{"formula": "PbNbSe₂", "sg": "P-6m2, #187", "xc": "r2SCAN meta-GGA", "bulk modulus B [GPa]": 64}
{"formula": "indium bismuthide (InBi)", "sg": "P4/nmm, #129", "xc": "r2SCAN meta-GGA", "bulk modulus B [GPa]": 30}
{"formula": "PrFe₂B₆", "sg": "Immm, #71", "xc": "DFT (PBE)", "bulk modulus B [GPa]": 235}
{"formula": "Ti₂Be₄B₂C₃", "sg": "R-3m, #166", "xc": "r2SCAN+rVV10", "bulk modulus B [GPa]": 233}
{"formula": "LaCu₂", "sg": "P6/mmm, #191", "xc": "DFT (PBE)", "bulk modulus B [GPa]": 67}
{"formula": "CeFe₂Si₂", "sg": "I4/mmm, #139", "xc": "r2SCAN meta-GGA", "bulk modulus B [GPa]": 116}
{"formula": "Eu₂Ga₃Si", "sg": "P6/mmm, #191", "xc": "r2SCAN meta-GGA", "bulk modulus B [GPa]": 58}
{"formula": "LaLuAg₂Au₂", "sg": "Imm2, #44", "xc": "r2SCAN meta-GGA", "bulk modulus B [GPa]": 82}
{"formula": "lutetium cobaltite perovskite", "sg": "Pnma, #62", "xc": "r2SCAN meta-GGA", "bulk modulus B [GPa]": 231}
{"formula": "Sc₂Ni₃Si₅", "sg": "Ibam, #72", "xc": "r2SCAN meta-GGA", "bulk modulus B [GPa]": 153}
{"formula": "Sc2PtIn8", "sg": "P4/mmm", "xc": "r2SCAN meta-GGA", "bulk modulus B [GPa]": 74}
{"formula": "Sc₂Ti₃C₅", "sg": "C2/m, #12", "xc": "DFT (PBE)", "bulk modulus B [GPa]": 205}